Relaxed structures from a DFT study of the aqueous equilibrium [Ce(NO3)(H2O)8]³⁺ ⇌ [Ce(NO3)(OH)(H2O)6]²⁺ + H2O + H⁺; ligand, in any protonation state: nitrate

They can include metastable forms and fragments. Learned potentials proposed many of the starting structures.

A dissolved species (1 Ce, 14 H, 1 N and 10 O atoms, charge +3, singlet), relaxed in B3LYP-D4 in a continuum of water:
26
pbc="F F F"
Ce -0.02 -0.026 -0.073
O -0.519 -2.329 -0.91
N -0.944 -1.99 -2.058
O -0.871 -0.743 -2.298
O -1.384 -2.783 -2.854
O 1.865 0.878 1.183
O 1.341 1.219 -1.665
O 1.998 -1.324 -0.558
O -1.359 1.758 -1.022
O 0.166 -1.52 1.826
O -2.348 -0.665 0.314
O -0.855 1.316 1.781
H 2.148 1.779 0.949
H 1.825 0.84 2.154
H 2.298 1.05 -1.685
H 1.225 2.184 -1.706
H 1.939 -2.293 -0.611
H 2.786 -1.114 -0.029
H -1.369 1.882 -1.987
H -1.273 2.643 -0.626
H 0.022 -1.126 2.703
H 0.969 -2.066 1.891
H -2.518 -1.301 1.03
H -2.994 0.055 0.417
H -0.339 2.095 2.052
H -1.79 1.583 1.782

A dissolved species (1 Ce, 12 H, 1 N and 9 O atoms, charge +3, singlet), relaxed in B3LYP-D4 in a continuum of water:
23
pbc="F F F"
Ce 0.075 0.068 0.082
O -1.981 0.41 1.464
N -1.376 0.515 2.574
O -0.106 0.387 2.489
O -1.938 0.718 3.619
O 0.594 -1.17 -1.901
O -0.181 2.458 0.147
O -1.845 0.384 -1.298
O -0.809 -2.12 0.545
O 1.913 -1.167 1.028
O 2.101 1.064 -0.743
H -0.067 -1.794 -2.249
H 0.964 -0.691 -2.663
H -0.758 2.887 -0.509
H 0.591 3.037 0.274
H -2.537 1.024 -1.052
H -1.712 0.458 -2.259
H -0.242 -2.893 0.38
H -1.693 -2.335 0.198
H 2.385 -1.786 0.445
H 1.754 -1.636 1.867
H 2.845 0.478 -0.968
H 2.021 1.707 -1.47

A dissolved species (1 Ce, 14 H, 1 N and 10 O atoms, charge +3, singlet), relaxed in B3LYP-D4 in a continuum of water:
26
pbc="F F F"
Ce 0.009 0.136 0.026
O -0.472 2.59 -0.35
N -1.493 2.639 0.395
O -1.807 1.523 0.931
O -2.125 3.648 0.588
O -1.449 0.266 -1.935
O 0.37 -1.919 -1.206
O 0.198 -1.334 1.961
O 1.308 1.115 -1.765
O -2.059 -1.148 0.333
O 2.386 -0.484 0.224
O 0.905 1.437 1.88
H 1.723 0.5 -2.394
H -1.043 0.311 -2.817
H -2.576 -0.947 1.132
H -0.404 -2.385 -1.565
H 0.422 1.422 2.725
H -0.021 -2.274 1.84
H 2.953 -0.501 -0.566
H 1.841 1.278 2.092
H 0.906 1.823 -2.298
H 1.006 -1.301 2.502
H 2.59 -1.294 0.722
H -2.161 -0.394 -1.981
H -1.948 -2.115 0.32
H 0.94 -2.594 -0.797

A dissolved species (1 Ce, 14 H, 1 N and 10 O atoms, charge +3, singlet), relaxed in B3LYP-D4 in a continuum of water:
26
pbc="F F F"
Ce -0.051 0.022 0.113
O 0.165 -0.548 2.543
N -0.242 0.565 2.994
O -0.498 1.433 2.098
O -0.377 0.788 4.173
O 1.141 -0.026 -1.996
O -0.871 -2.052 -0.908
O 2.172 0.844 0.65
O -2.273 -0.415 1.01
O 1.408 -1.885 0.518
O -1.709 0.667 -1.562
O 0.156 2.41 -0.38
H 2.111 -0.085 -1.947
H 0.854 -0.679 -2.656
H -0.318 -2.85 -0.868
H -1.275 -2.035 -1.792
H 2.418 1.732 0.34
H 2.954 0.276 0.551
H -2.882 0.342 1.055
H -2.76 -1.136 0.573
H 1.969 -2.165 -0.227
H 1.984 -1.862 1.302
H -2.408 0.034 -1.799
H -1.37 1.031 -2.397
H -0.574 2.972 -0.067
H 0.275 2.621 -1.322

A dissolved species (1 Ce, 16 H, 1 N and 11 O atoms, charge +3, singlet), relaxed in B3LYP-D4 in a continuum of water:
29
pbc="F F F"
Ce 0.068 -0.037 0.086
O -1.575 1.347 -0.902
N -1.658 2.138 -1.921
O -0.699 2.872 -2.185
O -2.696 2.133 -2.568
O 2.202 0.073 1.308
O -2.147 -0.137 1.209
O -0.06 1.683 1.828
O -1.324 -1.846 -0.82
O 0.291 -0.113 -2.371
O 1.376 1.82 -0.747
O 1.638 -1.81 -0.605
O 0.007 -1.659 1.925
H 0.796 2.424 -1.27
H 2.883 -0.594 1.118
H 2.161 0.16 2.276
H -2.164 -0.26 2.173
H -2.734 0.613 1.016
H 0.74 2.174 2.077
H -0.51 1.446 2.657
H -2.134 -2.003 -0.305
H -0.903 -2.712 -0.951
H 1.178 0.051 -2.733
H -0.054 -0.899 -2.826
H 1.838 2.36 -0.084
H 1.454 -2.261 -1.446
H 1.804 -2.512 0.047
H 0.851 -2.065 2.188
H -0.629 -2.388 1.825

A dissolved species (1 Ce, 14 H, 1 N and 10 O atoms, charge +3, singlet), relaxed in B3LYP-D4 in a continuum of water:
26
pbc="F F F"
Ce -0.023 0.051 0.06
O 0.182 -0.095 2.557
N -0.008 1.136 2.803
O 0.063 1.6 3.916
O -0.275 1.844 1.781
O 1.424 -0.267 -1.854
O -1.085 -1.451 -1.552
O 2.247 0.557 0.819
O -1.874 -1.152 1.099
O 0.93 -2.119 0.572
O -2.086 1.102 -0.632
O 0.484 2.237 -0.872
H 2.201 0.311 -1.947
H 1.025 -0.348 -2.737
H -0.542 -2.182 -1.893
H -1.505 -1.033 -2.323
H 2.805 -0.2 1.067
H 2.786 1.123 0.24
H -1.77 -1.479 2.008
H -2.285 -1.865 0.581
H 1.471 -2.524 -0.129
H 0.319 -2.807 0.885
H -2.911 0.587 -0.624
H -2.094 1.64 -1.442
H 0.016 3.022 -0.54
H 0.507 2.313 -1.842

A dissolved species (1 Ce, 12 H, 1 N and 9 O atoms, charge +3, singlet), relaxed in B3LYP-D4 in a continuum of water:
23
pbc="F F F"
Ce 0.042 0.023 -0.049
O 1.425 0.861 1.823
N 2.165 -0.168 1.927
O 1.885 -1.096 1.095
O 3.049 -0.266 2.736
O -1.388 1.671 0.972
O 1.356 -0.327 -2.024
O -0.136 -2.323 -0.677
O -1.188 -0.965 1.76
O -1.708 0.08 -1.643
O 1.007 2.121 -0.752
H -1.699 -0.529 -2.403
H 1.086 2.82 -0.08
H -2.082 -0.664 1.999
H 1.623 0.396 -2.618
H -1.405 2.547 0.548
H 0.332 -2.973 -0.123
H -1.183 -1.935 1.829
H -2.627 0.127 -1.322
H 0.616 2.537 -1.542
H -1.038 -2.665 -0.804
H 1.161 -1.102 -2.579
H -1.294 1.829 1.928

A dissolved species (1 Ce, 14 H, 1 N and 10 O atoms, charge +3, singlet), relaxed in B3LYP-D4 in a continuum of water:
26
pbc="F F F"
Ce 0.039 0.02 -0.024
O 1.351 0.545 -2.052
N 0.661 1.533 -2.466
O -0.296 1.861 -1.702
O 0.9 2.103 -3.503
O -1.428 -1.763 0.74
O 0.925 -2.045 -0.987
O 2.272 -0.381 0.826
O -1.99 1.266 0.4
O -1.362 -0.663 -1.917
O 1.028 2.153 0.652
O -0.131 0.067 2.408
H -1.201 -2.228 1.563
H 0.945 -2.821 -0.399
H 2.561 -1.298 0.976
H 0.523 2.958 0.445
H -1.417 -1.613 -2.117
H -2.496 1.023 1.195
H 0.401 -0.591 2.889
H -1.71 -2.442 0.103
H 1.272 2.217 1.592
H 1.791 -2.011 -1.429
H -2.271 -0.319 -1.934
H -1.962 2.238 0.375
H -1.021 0.045 2.8
H 2.615 0.147 1.567

A dissolved species (1 Ce, 14 H, 1 N and 10 O atoms, charge +3, singlet), relaxed in B3LYP-D4 in a continuum of water:
26
pbc="F F F"
Ce 0.063 0.052 -0.006
O 2.377 0.174 0.958
N 2.327 1.39 1.312
O 3.222 1.939 1.908
O 1.25 1.987 0.991
O -0.01 -0.143 2.437
O 1.517 -0.379 -1.889
O -1.689 -1.539 0.576
O 1.044 -2.137 0.378
O -1.789 1.449 0.72
O -1.396 -0.286 -1.917
O 0.117 2.031 -1.45
H 0.189 -1.023 2.802
H -0.816 0.167 2.884
H 1.369 0.103 -2.72
H 1.717 -1.301 -2.125
H -1.588 -2.053 1.395
H -1.99 -2.161 -0.109
H 0.563 -2.905 0.025
H 1.985 -2.279 0.177
H -2.023 2.214 0.167
H -2.621 0.999 0.947
H -2.355 -0.359 -1.769
H -1.155 -0.99 -2.544
H -0.607 2.147 -2.088
H 0.299 2.903 -1.061

A dissolved species with 12 outer waters (1 Ce, 38 H, 1 N and 22 O atoms, charge +3, singlet), relaxed in B3LYP-D4 in a continuum of water:
62
pbc="F F F"
Ce -0.942 1.05 0.912
O -2.336 2.904 1.87
N -2.834 2.3 2.874
O -2.486 1.097 3.004
O -3.589 2.857 3.648
O -1.912 2.167 -1.054
O -0.797 -0.612 -0.907
O -0.767 -0.958 2.141
O 0.131 3.178 0.408
O -3.16 0.112 0.53
O 1.328 0.567 0.534
O 0.263 1.694 2.998
H 0.913 3.424 0.961
H -1.211 2.581 -1.608
H -3.37 -0.771 0.966
H -1.497 -0.477 -1.595
H 0.763 0.915 3.335
H -0.853 -1.81 1.623
H 1.744 0.882 -0.314
H 0.943 2.391 2.841
H 0.37 3.306 -0.538
H 0.014 -1.027 2.749
H 1.636 -0.372 0.702
H -2.361 1.534 -1.668
H -3.45 0.017 -0.391
H 0.045 -0.766 -1.411
O 1.37 -1.15 -2.45
H 1.118 -1.444 -3.338
H 2.011 -1.819 -2.108
O 0.36 3.06 -2.363
H 1.165 2.484 -2.284
H 0.64 3.882 -2.795
O 2.146 -1.902 1.062
H 2.628 -2.252 0.277
H 1.346 -2.45 1.114
O 2.305 1.287 -1.86
H 3.255 1.418 -2.003
H 2.074 0.406 -2.251
O -0.805 1.38 -4.398
H -0.39 1.984 -3.744
H -0.082 0.809 -4.702
O 1.481 -0.74 3.589
H 1.661 -1.178 4.434
H 2.081 -1.143 2.932
O 3.212 -2.839 -1.306
H 4.132 -2.651 -1.552
H 3.106 -3.796 -1.431
O 2.054 3.627 2.244
H 2.972 3.351 2.087
H 2.11 4.488 2.689
O -2.581 0.187 -2.762
H -2.004 0.534 -3.493
H -3.386 -0.17 -3.165
O -1.199 -2.994 0.519
H -1.061 -2.35 -0.207
H -0.524 -3.707 0.403
O 0.686 -4.964 0.245
H 1.48 -4.785 0.774
H 1.013 -5.036 -0.666
O -3.651 -2.273 1.559
H -2.876 -2.751 1.188
H -4.43 -2.685 1.153

A dissolved species with 12 outer waters (1 Ce, 38 H, 1 N and 22 O atoms, charge +3, singlet), relaxed in B3LYP-D4 in a continuum of water:
62
pbc="F F F"
Ce 0.318 0.637 -0.32
O -0.299 3.125 -0.753
N -1.314 3.122 -0.006
O -1.586 2.007 0.54
O -1.993 4.113 0.188
O -0.866 0.778 -2.396
O 0.874 -1.451 -1.357
O 0.225 -0.847 1.729
O 1.847 1.732 -1.842
O -1.732 -0.592 -0.192
O 2.697 0.09 0.157
O 1.053 1.95 1.483
H 2.575 1.155 -2.179
H -0.543 1.46 -3.031
H -2.408 -0.518 0.536
H 0.074 -1.98 -1.605
H 0.513 2.369 2.22
H -0.305 -1.63 1.506
H 3.207 -0.182 -0.642
H 1.987 2.294 1.498
H 1.433 2.171 -2.626
H 1.109 -1.198 2.016
H 2.838 -0.598 0.856
H -1.868 0.861 -2.36
H -1.76 -1.501 -0.582
H 1.456 -2.1 -0.878
O 3.644 2.526 1.197
H 4.205 2.444 1.983
H 3.634 1.634 0.792
O 0.372 2.694 -3.909
H 0.631 2.542 -4.832
H 0.038 3.605 -3.876
O -0.228 -4.87 0.149
H -0.589 -4.914 1.05
H -0.221 -5.789 -0.163
O -1.375 -2.944 -1.444
H -1.911 -3.286 -2.175
H -1.077 -3.721 -0.913
O -0.477 2.909 3.392
H -0.915 2.046 3.593
H 0.001 3.149 4.2
O 2.139 -3.464 -0.054
H 2.806 -3.973 -0.539
H 1.356 -4.059 0.042
O -4.687 1.549 -0.027
H -5.642 1.386 -0.033
H -4.326 0.951 0.667
O -3.486 1.078 -2.43
H -3.931 1.219 -1.554
H -3.912 0.294 -2.808
O -3.5 -0.216 1.767
H -2.893 0.015 2.514
H -4.021 -0.977 2.067
O 3.808 -0.105 -2.315
H 3.613 -0.835 -2.924
H 4.724 0.157 -2.503
O -1.522 0.38 3.551
H -0.824 -0.08 3.031
H -1.542 -0.064 4.413
O 2.686 -1.843 2.009
H 3.274 -2.094 2.735
H 2.613 -2.612 1.389

A dissolved species with 12 outer waters (1 Ce, 40 H, 1 N and 23 O atoms, charge +3, singlet), relaxed in B3LYP-D4 in a continuum of water:
65
pbc="F F F"
Ce -0.45 0.027 -0.453
O -1.855 1.857 -1.272
N -1.752 2.785 -2.143
O -0.668 3.382 -2.273
O -2.738 3.073 -2.818
O 1.557 -0.307 0.775
O -2.718 0.179 0.644
O -0.451 1.546 1.494
O -2.164 -1.273 -1.59
O -0.093 0.281 -2.863
O 1.142 1.869 -0.944
O 0.649 -1.937 -1.37
O -0.846 -1.82 1.163
H 0.621 2.579 -1.392
H 2.28 -0.939 0.516
H 1.681 -0.118 1.739
H -2.905 -0.436 1.37
H -2.944 1.082 0.988
H 0.405 2.031 1.624
H -0.606 0.988 2.309
H -2.586 -1.963 -1.015
H -1.894 -1.698 -2.437
H 0.83 0.498 -3.136
H -0.387 -0.484 -3.414
H 1.533 2.271 -0.123
H 1.499 -1.809 -1.871
H 0.838 -2.635 -0.7
H -0.095 -2.46 1.185
H -1.657 -2.349 0.927
O -1.169 -1.922 -4.052
H -0.611 -2.702 -4.204
H -1.736 -1.848 -4.837
O -0.784 -0.203 3.494
H -0.9 -0.904 2.819
H 0.176 -0.223 3.693
O 3.066 -1.612 -2.517
H 3.034 -0.675 -2.83
H 3.32 -2.152 -3.281
O 3.499 -2.053 0.14
H 3.548 -1.945 -0.84
H 4.385 -1.87 0.486
O 1.893 2.859 1.436
H 2.666 2.497 1.894
H 1.903 3.84 1.583
O 1.265 -3.524 0.784
H 1.284 -4.492 0.783
H 2.197 -3.217 0.721
O -3.1 -2.967 0.284
H -3.234 -3.919 0.166
H -3.898 -2.619 0.762
O 1.794 5.543 1.754
H 2.608 6.004 1.495
H 1.631 5.83 2.667
O 2 0.053 3.431
H 2.328 0.93 3.688
H 2.647 -0.576 3.789
O -2.979 2.733 1.519
H -3.31 2.851 2.423
H -2.008 2.64 1.614
O 2.551 0.97 -3.125
H 2.346 1.461 -2.299
H 2.946 1.606 -3.74
O -5.213 -1.859 1.565
H -5.265 -0.929 1.29
H -5.103 -1.822 2.528

A dissolved species (1 Ce, 13 H, 1 N and 10 O atoms, charge +2, singlet), relaxed in B3LYP-D4 in a continuum of water:
25
pbc="F F F"
Ce -0.211 0.155 -0.005
O 1.384 0.036 -2.002
N 0.763 0.831 -2.775
O -0.272 1.367 -2.285
O 1.141 1.056 -3.909
O -1.481 -1.206 -1.663
O 2.078 -0.061 1.054
O 0.728 -2.213 -0.308
O -1.981 1.18 -0.048
O -1.356 -1.505 1.434
O 0.851 2.438 0.13
O -0.323 1.048 2.336
H 1.612 2.612 -0.448
H 2.326 0.636 1.684
H -1.371 -2.166 -1.569
H -1.751 -2.256 0.959
H 1.543 -2.251 -0.836
H -1.224 1.197 2.668
H -2.421 1.705 -0.739
H -2.06 -1.148 2.001
H 0.931 -2.676 0.521
H 1.145 2.661 1.028
H -2.434 -1.04 -1.739
H 2.262 -0.904 1.501
H 0.122 0.505 3.008

A dissolved species (1 Ce, 11 H, 1 N and 9 O atoms, charge +2, singlet), relaxed in B3LYP-D4 in a continuum of water:
22
pbc="F F F"
Ce 0.093 0.246 0.125
O 0.23 0.497 2.668
N 1.461 0.221 2.763
O 2.054 0.225 3.822
O 2.04 -0.06 1.664
O -0.894 0.688 -2.093
O 2.079 0.662 -1.271
O -0.799 -1.791 1.264
O 0.234 2.275 0.239
O -2.26 0.703 0.603
O 0.635 -1.794 -1.241
H -1.729 0.228 -2.288
H -0.314 0.526 -2.856
H 2.204 1.552 -1.641
H 2.278 0.033 -1.984
H -1.28 -2.431 0.713
H -1.342 -1.652 2.058
H 0.115 2.97 -0.432
H -2.666 1.503 0.229
H -2.905 -0.016 0.485
H 0.097 -1.932 -2.039
H 0.668 -2.653 -0.787

A dissolved species (1 Ce, 9 H, 1 N and 8 O atoms, charge +2, singlet), relaxed in B3LYP-D4 in a continuum of water:
19
pbc="F F F"
Ce 0.034 0.311 -0.117
O 1.357 -0.041 -2.198
N 0.467 0.346 -3.022
O -0.645 0.668 -2.498
O 0.667 0.403 -4.214
O 0.689 2.227 0.024
O -0.821 -1.922 0.33
O 2.105 -0.737 0.596
O -2.338 0.838 -0.006
O -0.217 0.48 2.299
H -1.718 -2 0.699
H 0.332 1.11 2.796
H 2.137 -1.169 1.467
H -2.817 0.641 0.817
H 1.628 2.476 0.12
H 2.573 -1.324 -0.023
H -0.264 -0.332 2.832
H -2.914 0.556 -0.737
H -0.256 -2.531 0.838

A dissolved species (1 Ce, 13 H, 1 N and 10 O atoms, charge +2, singlet), relaxed in B3LYP-D4 in a continuum of water:
25
pbc="F F F"
Ce -0.198 0.163 0.008
O 1.346 0.076 -2.033
N 0.671 0.837 -2.792
O -0.357 1.355 -2.268
O 0.992 1.051 -3.946
O -1.431 -1.248 -1.644
O 2.11 0.071 1.035
O 0.842 -2.151 -0.292
O -2.02 1.095 -0.005
O -1.273 -1.582 1.413
O 0.715 2.512 0.145
O -0.347 0.975 2.37
H 1.342 2.779 -0.546
H 2.334 0.767 1.674
H -1.291 -2.202 -1.533
H -1.649 -2.328 0.916
H 1.657 -2.171 -0.82
H 0.158 0.465 3.026
H -2.538 1.524 -0.707
H -1.985 -1.262 1.991
H 1.056 -2.609 0.538
H 1.147 2.722 0.989
H -2.391 -1.115 -1.696
H 2.36 -0.769 1.455
H -1.249 1.043 2.723

A dissolved species (1 Ce, 11 H, 1 N and 9 O atoms, charge +2, singlet), relaxed in B3LYP-D4 in a continuum of water:
22
pbc="F F F"
Ce 0.521 -0.074 -0.12
O 0.196 0.48 2.209
N -0.795 0.563 3.021
O -0.563 0.631 4.223
O -1.953 0.575 2.567
O 2.491 -0.324 0.326
O -1.696 0.961 -0.128
O 0.177 0.61 -2.457
O -0.757 -1.958 0.778
O 1.115 2.3 -0.142
O 1.061 -1.987 -1.58
H -2.341 0.541 -0.723
H 0.327 -2.471 -1.994
H -0.972 -2.685 0.169
H -0.115 -0.065 -3.093
H 3.209 -0.395 -0.331
H 0.473 2.921 -0.526
H -1.57 -1.761 1.273
H 1.987 2.563 -0.481
H -2.039 0.854 0.793
H -0.397 1.382 -2.597
H 1.641 -2.661 -1.186

A dissolved species (1 Ce, 11 H, 1 N and 9 O atoms, charge +2, singlet), relaxed in B3LYP-D4 in a continuum of water:
22
pbc="F F F"
Ce 0.608 0.087 -0.031
O 0.298 0.163 2.339
N -0.691 0.072 3.161
O -1.827 0.392 2.777
O -0.466 -0.321 4.299
O 2.601 0.158 0.389
O -1.46 1.383 0.265
O -0.411 0.108 -2.283
O -1.035 -1.715 0.413
O 1.124 2.31 -0.888
O 1.456 -1.871 -1.242
H -1.826 1.119 1.144
H 0.828 -2.516 -1.607
H -1.21 -2.354 -0.297
H -0.953 -0.662 -2.524
H 3.365 0.161 -0.216
H 0.466 2.761 -1.443
H -1.902 -1.427 0.745
H 1.986 2.448 -1.315
H -2.151 1.2 -0.393
H -0.942 0.891 -2.508
H 2.143 -2.387 -0.785

A dissolved species (1 Ce, 13 H, 1 N and 10 O atoms, charge +2, singlet), relaxed in B3LYP-D4 in a continuum of water:
25
pbc="F F F"
Ce 0.211 -0.147 0.305
O 2.352 -1.264 -0.561
N 3.151 -0.323 -0.287
O 2.632 0.693 0.261
O 4.342 -0.388 -0.536
O -1.092 1.13 2.039
O -1.88 0.657 -0.841
O -0.154 -2.176 -1.054
O 0.772 0.537 -2.097
O 0.954 -0.935 2.047
O -1.71 -1.62 1.094
O 0.472 2.336 0.167
H -1.68 1.833 1.716
H -1.643 0.567 2.607
H -2.704 0.651 -0.327
H -2.087 0.224 -1.685
H -1.068 -2.494 -1.13
H 0.265 -2.303 -1.921
H 0.64 -0.156 -2.765
H 0.259 1.3 -2.409
H 1.323 -0.443 2.802
H -2.597 -1.226 1.078
H -1.58 -1.932 2.004
H -0.336 2.826 -0.06
H 1.156 2.653 -0.446

A dissolved species (1 Ce, 11 H, 1 N and 9 O atoms, charge +2, singlet), relaxed in B3LYP-D4 in a continuum of water:
22
pbc="F F F"
Ce -0.027 0.082 -0.23
O 1.57 -0.596 -2.04
N 2.138 0.528 -2.223
O 1.73 1.465 -1.475
O 3.006 0.686 -3.056
O 0.043 -1.934 1.252
O -1.297 0.996 -1.528
O -2.148 -0.011 1.012
O 2.057 0.063 1.164
O -1.008 -1.837 -1.47
O 0.004 2.261 0.893
H 0.322 -1.817 2.175
H -0.765 -2.474 1.282
H -2.187 0.819 -1.878
H -2.097 -0.254 1.952
H -2.728 0.766 0.962
H 2.606 0.86 1.072
H 1.951 -0.08 2.12
H -1.978 -1.837 -1.527
H -0.757 -2.732 -1.185
H 0.392 2.286 1.784
H -0.828 2.76 0.943

A dissolved species (1 Ce, 9 H, 1 N and 8 O atoms, charge +2, singlet), relaxed in B3LYP-D4 in a continuum of water:
19
pbc="F F F"
Ce 0.397 0.028 -0.08
O 0.67 1.691 1.787
N 1.04 0.86 2.674
O 1.103 -0.35 2.285
O 1.313 1.192 3.805
O 2.313 0.293 -0.694
O -0.418 2.121 -1.026
O -0.131 -0.68 -2.351
O -1.952 -0.14 0.579
O 0.27 -2.381 0.168
H 2.996 -0.403 -0.629
H -1.072 -0.727 -2.596
H -2.364 -1.017 0.484
H -0.206 -2.909 -0.495
H -1.162 2.082 -1.65
H 0.077 -2.777 1.035
H -2.571 0.502 0.189
H 0.319 -0.224 -3.083
H -0.622 2.839 -0.402

A dissolved species (1 Ce, 11 H, 1 N and 9 O atoms, charge +2, singlet), relaxed in B3LYP-D4 in a continuum of water:
22
pbc="F F F"
Ce 0.044 -0.256 0.023
O 2.129 -0.626 -1.31
N 1.622 -1.288 -2.272
O 0.375 -1.49 -2.189
O 2.292 -1.696 -3.197
O -0.631 1.277 -1.839
O 1.968 -0.322 1.615
O -2.256 -0.85 -0.637
O 0.782 2.083 0.482
O -0.036 -2.128 0.814
O -1.17 0.422 2.038
H -1.141 2.071 -1.607
H -1.111 0.851 -2.568
H 2.559 0.448 1.666
H 1.749 -0.552 2.533
H -2.866 -0.124 -0.852
H -2.741 -1.446 -0.042
H 1.04 2.288 1.396
H 0.237 2.831 0.184
H 0.565 -2.663 1.362
H -1.523 1.327 2.057
H -1.888 -0.158 2.343

A dissolved species with 12 outer waters (1 Ce, 37 H, 1 N and 22 O atoms, charge +2, singlet), relaxed in B3LYP-D4 in a continuum of water:
61
pbc="F F F"
Ce 1.514 1.073 -1.542
O 3.644 2.34 -1.95
N 4.172 1.657 -2.889
O 3.521 0.657 -3.279
O 5.25 1.971 -3.37
O 0.444 -1.021 -2.194
O 0.699 0.298 0.663
O 3.148 -0.522 -0.798
O 0.922 1.748 -3.402
O -0.082 -2.243 0.136
O 1.384 3.109 -0.234
O -0.969 1.652 -1.415
H 0.831 3.749 -0.759
H 0.15 0.972 1.139
H 0.229 -1.565 -1.388
H -0.942 -2.665 0.275
H 3.12 -0.797 0.162
H -1.377 1.493 -0.549
H 0.226 2.411 -3.547
H 0.58 -2.812 0.6
H 3.153 -1.34 -1.362
H 0.88 2.983 0.609
H -0.424 -0.834 -2.638
H 0.216 -0.561 0.594
H -1.44 1.059 -2.06
O -1.958 -0.164 -3.131
H -2.816 -0.537 -2.792
H -2.107 0.084 -4.056
O -0.794 -0.714 3.554
H -0.059 -0.697 2.922
H -1.337 -1.496 3.283
O -3.09 0.757 2.67
H -2.241 0.409 3.018
H -2.965 1.715 2.604
O -0.289 2.494 1.831
H -0.256 2.38 2.817
H -1.168 2.848 1.63
O -2.973 -0.837 0.47
H -2.09 -0.648 0.115
H -3.105 -0.152 1.174
O -4.227 -1.026 -1.96
H -3.895 -0.978 -1.031
H -4.467 -1.955 -2.099
O 1.821 -3.643 1.52
H 1.508 -4.134 2.296
H 2.378 -4.268 1.03
O -2.468 -2.66 2.569
H -2.687 -2.154 1.754
H -2.055 -3.479 2.257
O 2.837 -2.513 -2.591
H 2.738 -3.429 -2.289
H 1.923 -2.187 -2.718
O -0.295 1.921 4.486
H 0.559 1.976 4.941
H -0.474 0.964 4.389
O 2.897 -1.076 1.812
H 2.558 -1.998 1.815
H 2.093 -0.523 1.765
O -0.429 4.386 -1.776
H -1.037 5.005 -1.344
H -0.874 3.513 -1.739

A dissolved species with 12 outer waters (1 Ce, 37 H, 1 N and 22 O atoms, charge +2, singlet), relaxed in B3LYP-D4 in a continuum of water:
61
pbc="F F F"
Ce -0.203 0.511 -0.529
O 0.947 0.663 -2.822
N 0.034 1.238 -3.482
O -0.983 1.589 -2.826
O 0.137 1.436 -4.684
O -1.294 -1.096 -2.109
O 2.17 0.913 0.297
O 1.244 -1.456 -0.927
O -2.246 1.142 -0.396
O -0.902 -1.392 0.933
O 0.333 2.916 -0.657
O -0.295 1.314 1.72
H 0.937 3.178 -1.409
H 2.235 1.706 0.88
H -1.299 -2.017 -1.739
H -1.033 -2.212 0.392
H 1.927 -1.361 -1.646
H 0.322 1.055 2.461
H -2.561 1.827 -1.01
H -1.758 -1.275 1.428
H 1.781 -1.659 -0.123
H 0.807 3.204 0.155
H -2.225 -0.87 -2.259
H 2.523 0.133 0.792
H -1.207 1.421 2.097
O 3.268 -1.197 -2.717
H 4.006 -1.765 -2.448
H 3.56 -0.279 -2.506
O -4.14 -3.439 -0.827
H -4.504 -3.653 -1.699
H -4.236 -2.461 -0.738
O 1.261 0.578 3.753
H 1.164 -0.397 3.648
H 2.2 0.758 3.59
O -2.918 1.577 2.302
H -2.926 1.574 1.32
H -3.15 0.649 2.517
O 2.824 -1.515 1.307
H 2.248 -1.831 2.044
H 3.676 -1.969 1.39
O -1.457 -3.42 -0.77
H -1.011 -4.26 -0.955
H -2.437 -3.585 -0.799
O 0.807 -2.021 3.023
H 0.555 -2.825 3.5
H 0.136 -1.887 2.312
O -4.28 -0.73 -0.334
H -5.108 -0.247 -0.477
H -3.556 -0.065 -0.446
O -3.294 -1.184 2.17
H -3.843 -1.137 1.35
H -3.614 -1.948 2.673
O 2.057 3.507 -2.63
H 2.494 4.363 -2.508
H 2.752 2.831 -2.448
O 3.753 1.425 -1.9
H 3.259 1.258 -1.06
H 4.654 1.658 -1.63
O 2.016 3.341 1.533
H 2.735 3.99 1.491
H 1.66 3.403 2.434
